Computed values

Calculations on the reaction Hf(NMe2)4 → HfC8H24N4(H)* (in which the surface's O-H bond parts, with what it took from the surface in brackets; Hf(NMe2)4 = tetrakis(dimethylamido)hafnium) on amorphous HfO2 with 6.7 OH per nm² (1.19 nm² cell, gas at 10 Pa) with transition-state theory on ωB97M-V//r2SCAN+rVV10 (remark: r2SCAN+rVV10 missed its lab check on sticking probabilities; from a constrained structure, not a true saddle; includes a rearrangement of the surface; one patch of a glass that a learned potential made; the product can fall back, so it assumes a further step that takes 1 s; with estimated vibrations) yield a log10 of the net turnover frequency in s⁻¹ at 150 °C, neglecting competing reactions of 4.1, a log10 of the net turnover frequency in s⁻¹ at 250 °C, neglecting competing reactions of 4.1, a log10 of the net turnover frequency in s⁻¹ at 350 °C, neglecting competing reactions of 3.7 and a log10 of the net turnover frequency in s⁻¹ at 450 °C, neglecting competing reactions of 0.6.
Calculations on a stack of α-In2Se3-type Ga2Se3 (fourfold side up), α-In2Se3-type Ga2Se3 (fourfold side up) and α-In2Se3-type Ga2Se3 (fourfold side down) (bottom to top) in AcBbA BaCcB CaAbC stacking (sites lettered from the bottom, anions in capitals) with optB86b-vdW (remark: not checked against measurements; rough, as the gap is nearly or fully closed) yield an atom-averaged electrostatic potential of layer 2 minus that of layer 1 (counting from the bottom) of 839.9 mV and an atom-averaged electrostatic potential of layer 3 minus that of layer 2 (counting from the bottom) of -126.1 mV.
Calculations on the gas-phase dissociation SnCl4(NHMe2)⁺ (in loosely held pieces) → SnCl4⁺ + HNMe2 with ωB97M-V//ωB97X-D3(BJ) (remark: not checked against measurements) yield a D(0 K) of 3.48 eV.
With HSE06 (relaxed in HSE06), we obtain for interstitial O in amorphous In-Ga-O with an In/Ga atomic ratio of 1/5 (at a site where it rests at charge 0 as a peroxide ion, with O bonded to Ga at 1.88 Å, In at 2.13 Å, and O bonded to Ga at 1.86 Å, Fermi level at the conduction band minimum, against ½O2) (remark: a learned potential made the glass; not checked against measurements, and a related check on crystals missed; one site in one model; includes a lasting rearrangement of the glass) a formation energy of the defect in the -2 charge state of -1.67 eV.
With PBEsol ΔSCF on r2SCAN+rVV10 geometries, we obtain for a surface Si atom (bonded to 2 H and 2 Si; 0.1 Å above the adsorbate-free surface's top heavy atom) beside reacted SF6 (split into F4S (with no bond to the surface) and 2 × F (on Si)) on hydrogen-passivated Si(100)-2×1 surface with a single H on every dimer atom (areal coverage of 0.85 per square nanometer) (remark: its lab check passed, but had no case like this; other products may be lower) a BE(Si 2p3/2) relative to E_vac of the surface prior to adsorption (single-line experimental calibration) of 104.23 eV and an EB(Si 2p3/2) − EB(substrate Si 2p3/2) of 0.24 eV.
With r2SCAN meta-GGA, we obtain for an O atom (bonded to 1 In and 3 Zn at 1.98 to 2.14 Å) in amorphous In-Zn oxide (In:Zn = 1:3) (defect-free, quenched sample 4) (remark: such values missed their lab check; a learned potential made the glass) a ¹⁷O quadrupole coupling C_Q (eQV_zz/h) of -2.43 MHz and a quadrupole asymmetry parameter η of 0.85.
Calculations on nitrogen-doped t-ZrO₂ (P42/nmc), anion-site dopant fraction 3.12%, compensating oxygen-vacancy fraction 1.56% of O sites (coherent with the polar phase's (001) plane at 0% biaxial strain, in its own energetically preferred orientation, Zr₃₂O₆₁N₂ simulation cell) with r2SCAN meta-GGA (remark: the same calculation in r2SCAN+rVV10 missed its lab check) yield a mean static dielectric constant at fixed strain of 52.0, an ε⊥ at constant strain (4-fold axis in-plane) of 67.6, a smallest eigenvalue of the static εr tensor at zero strain change of 19.4, an intermediate principal component of the static permittivity tensor (clamped) of 60.6 and an ε_max^S (static, largest principal value) of 75.9.
Calculations on *CHCHCHCH → *CHCHCHC + *H over Ru(0001) with harmonic transition-state theory on r2SCAN+rVV10//rev-vdW-DF2 (remark: the same calculation in rev-vdW-DF2 missed its lab check on barriers) yield a base-10 logarithm of the forward reaction rate constant in s⁻¹ at 200 °C of 11.7, a base-10 logarithm of the forward reaction rate constant in s⁻¹ at 300 °C of 12.0, a base-10 logarithm of the forward reaction rate constant in s⁻¹ at 400 °C of 12.2 and a log₁₀(k_−1/s⁻¹), reverse step, per site with θ = 1 for each reacting adsorbate, T = 300 °C of 7.7.
Calculations on the aqueous reaction HOOCCOOH + Ta(O)(OH)2(OTa(O)(OH)2) → Ta(O)(OH)2(OC(O)(C(O)(OH))) + Ta(O)(OH)3 (purely implicit solvation in pure water, undissociated molecules at 1 M) with ωB97M-V/SMD//B3LYP-D4 (remark: checked against only a few measurements) yield a reaction free energy at 25 °C of 17.0 kJ/mol and a ΔE_elec of reaction of 23.8 kJ/mol.
With transition-state theory on ωB97M-V//r2SCAN+rVV10, we obtain for the reaction O-H* + Ru(EtCp)(NC4H4) → O-Ru(EtCp)* + pyrrole (Ru(EtCp)(NC4H4) = (ethylcyclopentadienyl)(pyrrolyl)ruthenium) on hydroxylated m-ZrO₂(1̄11) slab carrying 4.5 bridging OH per nm² (1.33 nm² slab cell, gas phase at 10 Pa) (remark: r2SCAN+rVV10 missed its lab check on sticking probabilities; a higher saddle may lie on the way; a lower path may exist) a log10 of the net turnover frequency in s⁻¹ at 150 °C, neglecting competing reactions of -8.3, a log10 of the net turnover frequency in s⁻¹ at 250 °C, neglecting competing reactions of -4.1, a log10 of the net turnover frequency in s⁻¹ at 350 °C, neglecting competing reactions of -2.2 and a log10 of the net turnover frequency in s⁻¹ at 450 °C, neglecting competing reactions of -1.9.
Calculations on the gas-phase ion-pair formation e⁻ + SiH2(NiPr2) → SiH(NiPr2)⁺ + H⁻ + e⁻ with ωB97M-V//ωB97X-D3(BJ) (remark: not checked against measurements) yield a thermochemical reaction threshold ΔE(0 K) of 9.01 eV.
With CCSD(T)//ωB97X-D3(BJ), we obtain for the gas-phase ion-pair formation e⁻ + GeCl3 → GeCl2⁺ + Cl⁻ + e⁻ (remark: not checked against measurements) a thermochemical reaction threshold ΔE(0 K) of 8.52 eV.
Calculations on a Ga atom (neighbours O at 1.89, 1.97, 1.98 and 2.04 Å; H at 1.57 Å; nearest metal Zn at 2.67 Å; 1.57 Å from the defect) at interstitial H (charge -1; as H on metal; nearest metals Ga at 1.6 Å, In at 2.5 Å, In at 2.8 Å, In at 3.1 Å and Ga at 3.2 Å) in InGaZnO₄ in the amorphous phase with LAK on r2SCAN geometries (remark: such values missed their lab check; a learned potential made the glass; usually not the lowest form at this charge) yield a C_Q (e²qQ/h) of ⁷¹Ga of -27.9 MHz and a quadrupole asymmetry parameter η of 0.55.
With HSE06 hybrid DFT, we obtain for interstitial H atom in the vicinity of the a-HfO₂/a-In₂O₃ interface (site in a-In₂O₃ at 6.8 Å from interface no. 2, bound to 1 O in the +1 state and to 2 In in the -1 state) (remark: one site in one model; this method missed its lab check) a Fermi-contact term A_iso for H-1, atom of highest spin density, q = 0 of 1149.1 MHz.
With RPBE, we obtain for a threefold-coordinated C atom (Si_3≡C•) near the interface of SiO₂ on polar 4H-SiC faces (0.8 Å into the 4H-SiC from interface 2, the C face, (000-1), of 4H-SiC against SiO2, total charge 0, reaction: C-H + H′2 → C-H′ + HH′) (remark: one path at one site in one model; the same calculation in HSE06 missed its lab check) an energy barrier from the initial state to the transition state of 3.55 eV, a backward barrier of 3.37 eV and an energy of the final state relative to the initial state of 0.18 eV.
Calculations on a shorted capacitor of wurtzite Al0.67Sc0.33N (0001) between Pt(111) electrodes (8 cation planes thick, ordered alloy with zigzag chains of the rarer cation, fcc Pt strained to fit the film, abrupt single-domain model, with 2/3 N added for each outermost cation at its top interface) with PBEsol on r2SCAN+rVV10 geometries (remark: not checked against measurements; an electrode reconstructed; such voltages were far off in lab checks, mostly with the wrong sign) yield a built-in voltage (ΦBn,top − ΦBn,bottom)/q at D = 0 of 0.28 V.
With r2SCAN+rVV10, we obtain for Sc-substituted polar orthorhombic HfO₂ with Sc on 6.25% of cation sites and 1.56% of the O sites vacant to compensate it (biaxially strained (-3%) (001) film, single Hf₃₀Sc₂O₆₃ SQS, coherent polarization reversal through the tetragonal structure) a mean displacement of the anion sublattice relative to the cation sublattice of 0.580 angstrom and an effective charge of an anion over its travel of -2.05 e.
With ωB97M-V//ωB97X-D3(BJ), we obtain for the gas-phase dissociation GeMe2(tBu)⁺ → GeMe2⁺ + tBu (remark: not checked against measurements) a D(0 K) of 3.40 eV.
Calculations on the etch step *AlF + *N + HF(g) + HF(g) → *AlF-F + *N-H + HF(g) (HF splitting its H-F bond over AlF and N, with a second HF as the proton's relay) on AlN(101̄0) surface with one terminal Al-F bond per top-layer Al and one terminal N-H bond per top-layer N (computational cell spanning 0.93 nm² in the surface plane) with HSE06-D3(BJ)//r2SCAN+rVV10 (remark: not checked against measurements) yield an E_coads (both molecules before reaction, negative when bound) of -0.97 eV, a ΔE_rxn with reactants and products at infinite separation of 0.22 eV, a final-state energy relative to the separated reactants (products still adsorbed) of -0.22 eV and an E_des of the gaseous product of 0.44 eV.
With r2SCAN meta-GGA, we obtain for Cd-substituted polar orthorhombic Hf₀.₅Zr₀.₅O₂ with Cd on 3.12% of cation sites and 1.56% of the O sites vacant to compensate it (σ = 0, single SQS configuration, Zr₁₆Hf₁₅CdO₆₃) (remark: not checked against measurements) a K_VRH of 209 GPa and a GH of 104 GPa.
With optB88-vdW//rev-vdW-DF2, we obtain for Hdmap adsorbed on Ni/Si-terminated NiSi(010) (axes b < a < c) (Hdmap: 1-dimethylamino-2-propanol) (remark: the same calculation in rev-vdW-DF2 missed its lab check on binding energies) a Gibbs free energy change on adsorption (harmonic) at 200 °C and 10 Pa of 0.03 eV, a Gibbs free energy change on adsorption (harmonic) at 300 °C and 10 Pa of 0.32 eV and a Gibbs free energy change on adsorption (harmonic) at 400 °C and 10 Pa of 0.62 eV.
Calculations on SiGe (F-43m) with Sb on 3.7% of the Ge sites (8.7×10²⁰ cm⁻³) (ordered alloy, periodic array of neutral dopants, at the undoped r2SCAN lattice) with r2SCAN meta-GGA (remark: not checked against measurements) yield a spin-orbit correction to the Fermi energy measured from the conduction band minimum of the undoped host with rigid bands at the same electron density of 0.000 eV.
Calculations on a complex of a vacant nitrogen site and phosphorus incorporated on the silicon sublattice in beta-N₄Si₃ (charge -1, spin 1/2, on the N site with 3 Si at a mean 1.74 Å, about C1 symmetry, nucleus: P with 3 N at 1.74 to 1.78 Å, part of the defect and with the most spin) with r2SCAN on HSE06 geometries (remark: this charge is never the stable one) yield a net unpaired spin inside the atomic Voronoi polyhedron of 0.218 electrons.
With ωB97M-V//ωB97X-D3(BJ), we obtain for the gas-phase dissociative ionization e⁻ + ZnMe(OtBu) → Zn(OtBu)⁺ + CH3 + 2 e⁻ (remark: not checked against measurements) a thermochemical reaction threshold ΔE(0 K) of 11.27 eV.